Calculated properties

With ωB97M-V/SMD//B3LYP-D4, we obtain for the transition state in the aqueous cleavage of the Ti-N bond of TiF3-NH2 (a cluster model of the oxidised surface of a nitride of Ti) by water (3 further explicit waters, in pure water, hydrolysis; at this point: Ti-N breaks) a Wiberg bond order (WBO) of the titanium–nitrogen bond to the leaving group of 0.07, an IAO partial charge of the central Ti of 1.60 e and a net atomic charge of the leaving N from IAO population analysis of -0.85 e.
Calculations on the second transition state in the aqueous cleavage of the Ti-N bond of Ti(OH)3-NHTi(OH)3 (a cluster model of the oxidised surface of a nitride of Ti) by HF with H3O⁺ (3 further explicit waters, etchant at 1 mol/L, its parts already together, a path on which the metal first binds the new group; at this point: Ti-N breaks) with ωB97M-V/SMD//B3LYP-D4 yield a Wiberg bond order (WBO) of the titanium–nitrogen bond to the leaving group of 0.04.